Calculated properties

[r2SCAN] monoclinic Nb₂TiC₂ in C2/c, No. 15, silver substitutional on titanium, 1-in-6 replacement: lattice parameter a = 5.385 angstrom, length of lattice vector b = 9.462 angstrom, lattice parameter c = 5.423 angstrom, average distance from the dopant site to its 4 nearest neighbors = 2.427 angstrom, volume change per atom = 1.048 %
[r2SCAN] tetragonal CuRu₂Nb in P4/mmm, No. 123: lattice parameter a = 3.935 angstrom, lattice parameter c = 3.615 angstrom
[PBEsol] Sc₂YSb₃, (100) thin film, thickness ≈ 8 Å, indexed as {110} in the underlying cubic cell: lattice parameter a = 4.191 angstrom, length of lattice vector b = 17.70 angstrom, average nearest-neighbor distance ⟨dNN⟩ = 2.895 angstrom, out-of-plane distance between the outermost atoms = 6.766 angstrom
[r2SCAN] rhombohedral Pd₄Rh in R3̄m, No. 166: lattice parameter a = 2.754 angstrom, lattice parameter c = 33.49 angstrom, mass density = 11.97 g/cm^3, average nearest-neighbor distance ⟨dNN⟩ = 2.721 angstrom, shortest nearest-neighbor distance = 2.700 angstrom
[r2SCAN] hexagonal Al₃ZnSc₂ in P6₃/mmc, No. 194: lattice parameter a = 5.344 angstrom, lattice parameter c = 8.532 angstrom
[r2SCAN] Cu15In4 in P4/mmm, Pt substituting for Cu (site 2 of 6), 6.67% Pt (remark: doubtful: the k-mesh, or the interpolation on it, may be too coarse): lattice parameter a = 3.847 angstrom, lattice parameter c = 17.95 angstrom
[r2SCAN] tetragonal HfAsP in P4/nmm, No. 129: lattice parameter a = 3.621 angstrom, lattice parameter c = 7.987 angstrom
[r2SCAN] tetragonal In₅PtCa in P4/mmm, No. 123, silver substitutional on indium (11-fold site), 1-in-20 replacement: lattice parameter a = 4.693 angstrom, lattice parameter c = 7.482 angstrom, average distance from the dopant site to its 11 nearest neighbors = 3.112 angstrom, volume change per atom = -0.882 %